First-principles data

Compound; Symmetry; Case; Theory; Remark; Result; measured
TePCl; P3m1; -; DFT-LDA; -; bulk modulus 40 GPa; -
V2CoIrSi2; P-4m2; -; SevenNet-0 (machine-learned potential); without LO-TO splitting; highest Γ-point phonon frequency 354 cm^-1; -
Rb2PbBr2I2; I4/mmm; -; r2SCAN meta-GGA; -; "D_calc 4.086 g/cm3; mean distance to the closest neighbouring atom 3.216 angstrom; unit-cell parameter a 5.876 angstrom; unit-cell parameter c 18.64 angstrom; mean distance d_avg of the 6 nearest atoms from the Pb site 3.025 angstrom"; -
Ta8Sn; I4/mmm; -; r2SCAN+rVV10; -; V/N 18.3 A^3/atom; -
HgBe3S3Te; P3m1; -; TASK; -; m_e* 0.39 mₑ; -
CaO; Pm-3m; -; r2SCAN50; -; calculated energy band gap 8.02 eV; CaO (Fm-3m): band gap = 6.9 eV (direct, optical)
W2VSnTe8; P3m1; -; r2SCAN+rVV10; -; "electronic DOS in a window of about ±0.4 eV centered on the Fermi energy 0.563 states/eV per atom; spin polarisation near the Fermi level 22.74 %; maximum local spin moment 1.659 Bohr magnetons"; -
BaMoSbO6; P-31c; -; GGA-PBEsol; -; electronic DOS in a window of about ±0.4 eV centered on the Fermi energy 0.248 states/eV per atom; -
Mn8N; Fm-3m; -; r2SCAN meta-GGA; doubtful; formation energy from the elements -0.11 eV per atom; -
MnRuRhGa; R3m; at 12 GPa; GGA-PBEsol; -; "unit-cell parameter a 4.138 angstrom; unit-cell parameter c 10.13 angstrom; D_calc 10.89 g/cm3; mean distance to the closest neighbouring atom 2.525 angstrom; shortest Ru–X distance (X in the first shell) 2.518 angstrom; maximum first-shell Ru–neighbour separation r_max 2.540 angstrom"; -
CuNi3Sn3; Cm; -; GGA-PBEsol; -; electronic DOS in a window of about ±0.2 eV centered on the Fermi energy 0.471 states/eV per atom; -
Ba3MoN3; Cmcm; -; WC; -; electronic DOS in a window of about ±0.4 eV centered on the Fermi energy 0.395 states/eV per atom; -